When the conversion of adsorbed TiF4 and adsorbed SiI3 into adsorbed TiF3 and adsorbed SiFI3 on Si-terminated C54-TiSi2(111) is calculated with rev-vdW-DF2 (remark: DFT didn't follow the whole path; further bonds break past the saddle), the Ti-F bond length in the transition state (breaking bond) is 2.10 angstrom, the d(F–Si) at the transition state for the incipient bond is 2.03 angstrom, the ν‡ (magnitude of the imaginary frequency, fixed slab) is 148 cm-1, the net adsorbate charge at the transition state from Bader analysis is -0.65 e and the zero-point energy correction to the forward activation energy is -0.02 eV. When the reaction TiF4* + Al* → TiF3* + AlF* on Al-terminated γ-TiAl(110) is calculated with rev-vdW-DF2 (remark: the saddle is only one stage's, and another may be higher; DFT didn't follow the whole path), the Ti-F bond length in the transition state (breaking bond) is 1.97 angstrom, the d(F–Al) at the transition state for the incipient bond is 2.32 angstrom, the ν‡ (magnitude of the imaginary frequency, fixed slab) is 139 cm-1, the net adsorbate charge at the transition state from Bader analysis is -2.24 e and the zero-point energy correction to the forward activation energy is -0.02 eV. We ran rev-vdW-DF2 on Ti(NH2)F2(a) → Ti(NH2)F(a) + F(a) on TiN(100)-N/Ti and found that its Ti-F bond length in the transition state (breaking bond) is 3.40 angstrom, its ν‡ (magnitude of the imaginary frequency, fixed slab) is 116 cm-1, its net adsorbate charge at the transition state from Bader analysis is -0.78 e and its zero-point energy correction to the forward activation energy is -0.02 eV.